Computed values

According to r2SCAN+rVV10, 33.1Al2O3-17.3Y2O3-28.6HfO2-21.1TiO2 glass (mol%) (remark: a learned potential made the glass) has a cv (harmonic, 100 K) of 0.172 J/(g K), a cv (harmonic, 150 K) of 0.275 J/(g K), a cv (harmonic, 200 K) of 0.360 J/(g K), a cv (harmonic, 250 K) of 0.426 J/(g K), a cv (harmonic, 300 K) of 0.476 J/(g K) and a cv (harmonic, 400 K) of 0.542 J/(g K).

According to r2SCAN+rVV10, amorphous Hf53La38Zr9 oxide (remark: a learned potential made the glass) has a site-averaged Hf Born charge of 4.82 e, a site-averaged La Born charge of 4.24 e, a site-averaged O Born charge of -2.56 e and a site-averaged Zr Born charge of 4.95 e.

At the r2SCAN+rVV10 level, 55SiO2-36CaO-9MgO glass (mol%) (remark: a learned potential made the glass) shows a cv (harmonic, 100 K) of 0.291 J/(g K), a cv (harmonic, 150 K) of 0.447 J/(g K), a cv (harmonic, 200 K) of 0.570 J/(g K), a cv (harmonic, 250 K) of 0.666 J/(g K), a cv (harmonic, 300 K) of 0.743 J/(g K) and a cv (harmonic, 400 K) of 0.855 J/(g K).

At the HSE06 level, Ti in an interstitial position in Ta28.57O71.43 glass (site average) (remark: this method failed its lab check; a learned potential made the glass; only 3 of 6 sites gave a value) shows an effective on-site correlation energy U at charge +2 of -0.07 eV.